DFT results

| Crystal | Symmetry | Theory | Calculated direct band gap [eV] | Bandgap calculated with spin–orbit coupling (SOC) [eV] | Calculated density [g/cm3] | E_compound − E_competing phases [meV atom⁻¹] |
|---|---|---|---|---|---|---|
| Y(SeO3)F | No. 14 | HSE06 | 6.09 | 5.89 | 4.76 | 25 |